Computed values

TiBa2OF6 [Cc, #9] was studied in r²SCAN, where its V_zz at the Ti nucleus equals -7.43 ×10²¹ V/m², its Ti-site field-gradient asymmetry parameter equals 0.11, its magnitude of C_Q(Ti) equals 44.4 MHz, its highest Ti NQR frequency equals 9.50 MHz, its V_zz at the O nucleus equals -1.26 ×10²¹ V/m² and its O-site field-gradient asymmetry parameter equals 0.16. Pt2MgLaP2 [P-3m1, #164] was studied in r²SCAN, where its mean atoms-in-molecules (AIM) basin volume for La equals 20.2 Å3, its mean atoms-in-molecules (AIM) basin volume for Mg equals 5.9 Å3, its mean atoms-in-molecules (AIM) basin volume for Pt equals 24.3 Å3 and its mean atoms-in-molecules (AIM) basin volume for P equals 19.2 Å3. Within r²SCAN, Zr3RhGa5 [P-62m] is found to have an optical absorption per unit volume of a small spherical particle in water between 400 and 700 nm of 9.9 μm²/μm³ and an optical absorption per unit volume of a small spherical particle in water between 700 and 1350 nm of 3.9 μm²/μm³. Al4IrNpSi2 [P4/mmm, #123] was studied in r²SCAN, where its 6d-projected electron count per Np site in the occupied bands equals 2.4, its band center ε_6d − E_F of occupied Np states equals -3.60 eV, its 5f-projected electron count per Np site in the occupied bands equals 4.3, its band center ε_5f − E_F of occupied Np states equals -1.01 eV, its 5d-projected electron count per Ir site in the occupied bands equals 8.3 and its band center ε_5d − E_F of occupied Ir states equals -3.66 eV. Ga6Ir5Ru [Immm, #71] was studied in r²SCAN, where its single-crystal elastic constant C44 equals 87.2 GPa, its single-crystal elastic constant C55 equals 112 GPa and its single-crystal elastic constant C66 equals 87.2 GPa. Within r2SCAN+rVV10, PdCs2I3Br [Amm2, #38] is found to have an electron density-of-states effective mass of 1.3 m_e, a N_C (300 K) of 3.9e+19 cm^-3, a ΔE to next CB of 3.48 eV, a hole mass of 1.4 m_e, a m_h* (DOS) of 2.1 m_e and an effective density of states in the valence band at 300 K of 7.8e+19 cm^-3. SnZrMg2O6 [R3, #146] was studied in r²SCAN, where its convex hull distance ΔE_hull equals 35 meV per atom, its cohesive energy equals 5.79 eV atom⁻¹, its ρ equals 5.20 g/cm^3 and its formation energy per atom including spin-orbit coupling equals -2.843 eV atom⁻¹. Fr2PoSe2 [Cmc2_1, #36] was studied in r2SCAN+rVV10, where its 6p-projected electron count per Po site in the occupied bands equals 3.8, its occupied Po 6p band center relative to the valence band maximum equals -2.84 eV, its 4p-projected electron count per Se site in the occupied bands equals 4.9 and its occupied Se 4p band center relative to the valence band maximum equals -2.01 eV. TiTaMnCo [P4mm] was studied in r²SCAN, where its mean atomic volume equals 13.7 Å³/atom. K3ErY2O6 [C2/m] was studied in r2SCAN shifted to the HSE06 gap, where its refractive index along c* at a wavelength of 589 nm equals 1.77, its a-axis refractive index at 589 nm equals 1.84 and its n (E ∥ b, λ = 589 nm) equals 1.84. CuAu-ordered In0.5Al0.5As [P-4m2, #115] was studied in r2SCAN+rVV10, where its 5s-projected electron count per In site in the occupied bands equals 1.0, its occupied In 5s band center relative to the valence band maximum equals -5.81 eV, its 5p-projected electron count per In site in the occupied bands equals 1.7, its 3p-projected electron count per Al site in the occupied bands equals 1.7, its 4s-projected electron count per As site in the occupied bands equals 1.5 and its occupied As 4s band center relative to the valence band maximum equals -10.75 eV. Within GW (G₀W₀@r2SCAN), VTa2O6 [C2/m, #12] is found to have a calculated band-gap energy of 2.38 eV. Within r²SCAN, FeB-type PtY is found to have a wavelength of the reflectance dip of 560 nm and a R at the reflectance dip of 42 %. AuRbF2 [P6_3/mmc, #194] was studied in r2SCAN shifted to the HSE06 gap, where its E_onset (direct absorption, α = 1/μm) equals 5.93 eV, its calculated energy difference ΔE (absorption onset minus band gap) equals 1.38 eV, its E_onset (direct absorption, α = 10/μm) equals 5.97 eV, its direct absorption coefficient at 589 nm equals 0.00 per μm and its ideal solar cell efficiency for a 0.5 μm thick absorber with direct absorption only equals 0.0 %. CuAg5 [C2/m] was studied in r²SCAN, where its Cu–Ag nearest-neighbor distance equals 2.72 Å and its Ag–Ag nearest-neighbor distance equals 2.79 Å. BaPdPuO6 [P-31c] was studied in r²SCAN, where its convex hull distance ΔE_hull equals 83 meV per atom, its cohesive energy equals 5.02 eV atom⁻¹, its ρ equals 6.66 g/cm^3 and its formation energy per atom including spin-orbit coupling equals -2.146 eV atom⁻¹. Al3Cu7 [C2/m, #12] was studied in r²SCAN, where its 3d-projected electron count per Cu site in the occupied bands equals 9.7, its band center ε_3d − E_F of occupied Cu states equals -3.66 eV, its 3p-projected electron count per Al site in the occupied bands equals 2.7 and its band center ε_3p − E_F of occupied Al states equals -4.20 eV. Within r²SCAN, AlRhPt2 [Cmmm, #65] is found to have a CIELAB lightness L* of 83, an a* (CIELAB colour) of 0.00, a b* coordinate in CIELAB colour space of 3 and a chroma C* of 3. Within r2SCAN+rVV10, Ba2AcNpS6 [P21/c] is found to have a net magnetization of 0.00 μB/atom. ZnIn3 [P4/mmm] was studied in r²SCAN, where its E_f equals 0.07 eV atom⁻¹. Within r²SCAN, Y2BC2 [I4/mmm, #139] is found to have a ρλ product along the least favorable axis of 23.6 ×10⁻¹⁶ Ω m². Al2CaSi2 [P6_3/mmc, #194] was studied in r²SCAN, where its imaginary part of the interband dielectric function at 3 eV equals 26 and its imaginary part of the interband dielectric function at 5 eV equals 9.7. Ni20Ga3B6 [Fm-3m] was studied in r²SCAN, where its 2p-projected electron count per B site in the occupied bands equals 2.8 and its band center ε_2p − E_F of occupied B states equals -4.86 eV. ZnAgKS2 [Cmme, #67] was studied in r2SCAN+rVV10, where its 3p-projected electron count per S site in the occupied bands equals 5.2 and its occupied S 3p band center relative to the valence band maximum equals -2.65 eV. Within r²SCAN, PbInO5As [C2/c, #15] is found to have an As–O nearest-neighbor distance of 1.69 Å, an In–O nearest-neighbor distance of 2.01 Å and a Pb–O nearest-neighbor distance of 2.24 Å. Within r²SCAN, AuCa3Ge3 [C2/m, #12] is found to have a 5d-projected electron count per Au site in the occupied bands of 9.7, a band center ε_5d − E_F of occupied Au states of -5.04 eV, a 4s-projected electron count per Ge site in the occupied bands of 1.6, a band center ε_4s − E_F of occupied Ge states of -8.50 eV, a 4p-projected electron count per Ge site in the occupied bands of 3.6 and a band center ε_4p − E_F of occupied Ge states of -2.44 eV. Within r2SCAN+rVV10, AcLaTl2Se4 [P2/m, #10] is found to have a calculated min. direct gap of 2.15 eV and a calculated band-gap energy (incl. SOC) of 1.89 eV. Ga2NiTeO6 [C2/c, #15] was studied in r2SCAN+U, where its mean atomic volume equals 11.8 Å³/atom. Cr2AlC [R-3m] was studied in r²SCAN, where its mean Bader charge on chromium atoms equals 0.75 e, its mean Bader charge on aluminum atoms equals 0.08 e and its mean Bader charge on carbon atoms equals -1.57 e. Within r²SCAN, SnMoHf2 [P4/mmm, #123] is found to have a real part of the dielectric function at 633 nm of 8.2 and an imaginary part of the dielectric constant at a wavelength of 633 nm of 24. Within r2SCAN+U, FeNiZnLaO6 [Cm, #8] is found to have a Fe–O nearest-neighbor distance of 1.85 Å, a Ni–O nearest-neighbor distance of 1.98 Å, a Zn–O nearest-neighbor distance of 2.05 Å and a La–O nearest-neighbor distance of 2.29 Å. Within r²SCAN, Ga3Zn2Ca3 [Cmcm, #63] is found to have a CIELAB lightness L* of 81, an a* (CIELAB colour) of 1, a b* coordinate in CIELAB colour space of 2 and a chroma C* of 2.